When tetragonal CaGa4 in I4/mmm, no. 139 (relaxed using the r2SCAN functional) is calculated with HSE06 + Boltzmann transport with a constant mean free path (remark: the same calculation in r2SCAN missed its lab check; so anisotropic that a polycrystal's value can lie far from the mean), the 295 K Hall concentration (unsigned, from the mean Hall coefficient) is 1.23 ×10²² cm⁻³ and the μ_H/λ at 295 K (mean free path λ in nm) is 2.38 cm² V⁻¹ s⁻¹. When C on Si's site next to Mg on Si's site in alpha-quartz SiO2 in P3221 (charge -1, spin 1/2, about C1 symmetry, nucleus: Mg with 4 O at 1.87 to 2.00 Å, part of the defect, 3.67 Å from the atom with the most spin) is calculated with r²SCAN on HSE06 geometries (remark: the isotropic part lacks core polarization), the isotropic hyperfine constant a(²⁵Mg) is 0.14 MHz and the b(²⁵Mg) = (A∥ − a)/2 is -0.09 MHz. We ran r²SCAN+rVV10 on the etch step *HfF2 + HF(g) → *HfF2-F + H (on 1 O) (HF splitting its H-F bond; once the site has reacted with 2 HF) on clean m-HfO2(001) (cell area 1.06 nm²) (remark: the surface is metastable, as it has a lower form) and found that its zero-point energy change upon adsorption prior to reaction is 0.06 eV. When decomposition of adsorbed Rh(C2H5)Cl2 to adsorbed RhCl2 and adsorbed C2H5 on Al/Rh-terminated RhAl(110) is calculated with harmonic transition-state theory on RPBE//rev-vdW-DF2, the lg(k_fwd/s⁻¹) at 200 °C is 0.7, the lg(k_fwd/s⁻¹) at 300 °C is 2.7, the lg(k_fwd/s⁻¹) at 400 °C is 4.2 and the log10(k_rev/s⁻¹) at 300 °C, per site at unit coverages is 1.9. We ran HSE06 ΔSCF on r²SCAN geometries on an O atom (neighbours In at 2.09 Å (which has 4 O), In at 2.18 Å (5 O), In at 2.21 Å (6 O), In at 2.26 Å (5 O); 2.44 Å from the defect) at an O vacancy holding one H (charge +1; as H on metal; the missing O was bonded to 4 In; nearest metals In at 2.1 Å, In at 2.2 Å, In at 2.6 Å, In at 3.0 Å and In at 3.5 Å) in amorphous In-Zn-O with In:Zn = 2:1 (remark: not checked against measurements; a learned potential made the glass; without the cell's charged background, about 0.2 eV higher per unit of positive charge) and found that its oxygen 1s core-level binding energy minus its mean value in the film without defects is 0.62 eV. We ran r²SCAN ΔSCF on r²SCAN+rVV10 geometries on a Sn atom (bonded to 4 N, and to 2 O of the surface) of intact adsorbed Sn(NMe2)4 on pristine surface of amorphous InGaZnO4 (θ = 0.86 nm⁻²) (remark: not checked against measurements; one small patch, and a learned potential made the glass) and found that its core-level Sn 3d5/2 binding-energy shift (relative to Sn bonded to 4 N in gaseous Sn(NMe2)4) is 0.98 eV, its initial-state part of the Sn 3d5/2 shift (relative to Sn bonded to 4 N in gaseous Sn(NMe2)4) is 2.08 eV and its final-state (screening) part of the Sn 3d5/2 shift (relative to Sn bonded to 4 N in gaseous Sn(NMe2)4) is -1.10 eV. We ran transition-state theory on r²SCAN+rVV10 on the reaction HfCl4 → HfCl3* + Cl* at a full inhibitor layer of 1,2,4-triazole (bound by triazole → C2H2N3* + ½ H2; 5.4 per nm²), less one molecule per cell, on clean Cu(111) (1.48 nm² supercell, gas pressure 10 Pa) (remark: not checked against measurements; the inhibitors move aside, over an unknown barrier; the product can fall back, so it assumes a further step that takes 1 s; with estimated vibrations) and found that its log10(net TOF / s⁻¹) at 150 °C, without competing reactions is -1.6, its log10(net TOF / s⁻¹) at 250 °C, without competing reactions is -1.1 and its log10(net TOF / s⁻¹) at 350 °C, without competing reactions is -0.8. We ran r²SCAN+rVV10 on polar orthorhombic (Pca2_1) Hf0.5Zr0.5O2, Sc on 6.25% of cation sites, compensating O vacancies on 1.56% of O sites, uncompensated O vacancies on 3.12% of O sites (0 GPa, Hf15Zr15Sc2O61 quasirandom supercell, single configuration, single domain, 1-axis on the long axis, 3-axis on the polarization vector as defined from cubic fluorite) (remark: not checked against measurements) and found that its e33 is -1.66 C/m2, its e31 is -1.31 C/m2, its e32 is -1.48 C/m2, its e15 is -0.19 C/m2 and its e24 is 0.63 C/m2. When the gas-phase DEA channel CF3CH2CH3 + e⁻ → CF3CH2⁻ + CH3 (parent molecule: 1,1,1-trifluoropropane) is calculated with r²SCAN-D4//ωB97X-D3(BJ) (remark: not checked against measurements), the thermodynamic threshold energy at 0 K is 2.30 eV. When the Rh_Hf defect in monoclinic HfZrO4 in Pc, no. 7 (atomically ordered alloy, global-minimum geometry for each charge state q) is calculated with DFT-HSE06 (remark: not checked against measurements), the relaxation volume ΔV_rel of the 0 charge state is -0.5 Å³. We ran r²SCAN with HSE06 band edges on the Na_Ge defect in rutile GeO2 in P4_2/mnm, no. 136 (under the most favourable growth conditions for the dopant, Δμ_Na = -2.81 eV and Δμ_Ge = -3.25 eV relative to the elemental phases) (remark: an unsure finite-size correction; not checked against measurements) and found that its defect formation energy at the valence band maximum (q = -3) is 11.58 eV. When the V_P defect in InP (charge +2, spin 1/2, about C3v symmetry, nucleus: P with 4 In at 2.55 to 2.56 Å, 6.27 Å from the atom with the most spin, mean of 6 alike) is calculated with DD-PBE0 on HSE06 geometries (remark: this charge is never the stable one; the isotropic part lacks core polarization), the A_iso(³¹P) is 12.1 MHz and the dipolar ³¹P hyperfine coupling T (A∥ = A_iso + 2T) is 1.11 MHz. When an O atom (bonded to 1 In, 1 Ga and 1 Zn; 3.94 Å from the defect) at interstitial H (charge -1; as a hydroxyl; nearest metals Zn at 2.2 Å, Ga at 2.5 Å, Ga at 2.7 Å, In at 2.8 Å and Ga at 3.0 Å) in a-In–Ga–Zn–O with cation ratio In:Ga:Zn = 1:3:2 is calculated with DFT-r2SCAN (remark: not checked against measurements; a learned potential made the glass; it may ionize in a larger cell; metals trap two of the electrons, and in HSE06 such forms are almost never as stable as charge +1; includes a lasting rearrangement of the glass; without the cell's charged background, about 0.2 eV higher per unit of positive charge; with the core hole its sign may differ), the initial-state O 1s core-level binding energy shift relative to the O average in the defect-free film is -0.65 eV and the initial-state contribution to the O 1s binding energy shift, referenced to the same atom with no defect present is 0.19 eV. We ran r²SCAN+rVV10 on ZrCl4 adsorbed on β-Si3N4(0001) with 6.0 NH2 and 6.0 NH per nm² (coverage 0.67 per nm², intact) and found that its d_min(Zr_ads-N_surf) is 2.38 angstrom, its N-H(surf)···Cl hydrogen bond length (shortest, H···Cl) is 2.58 angstrom and its largest change in Zr-Cl bond length on adsorption is 0.056 angstrom. We ran RPBE on rescaled r²SCAN geometries on N at a vacancy trap site in cubic W in Im-3m, no. 229 (equilibrated vacancies, P_NH3 = P_H2 = 1 bar, provided no compound phase forms) (remark: not checked against measurements) and found that its log10 of the equilibrium concentration of dissolved N in atoms per host atom at 100 °C is -39.5, its log10 of the equilibrium concentration of dissolved N in atoms per host atom at 400 °C is -21.0 and its log10 of the equilibrium concentration of dissolved N in atoms per host atom at 800 °C is -12.3. When dissociation of adsorbed SiCH2CHCH2 into adsorbed CH2CHCH2 and an adsorbed Si atom on Ni-terminated δ-Ni2Si(100) (axes b < a < c) is calculated with optB88-vdW//rev-vdW-DF2 (remark: not checked against measurements; the surface itself rearranges), the surface reaction energy ΔE, each adsorbate in its own cell is 0.11 eV.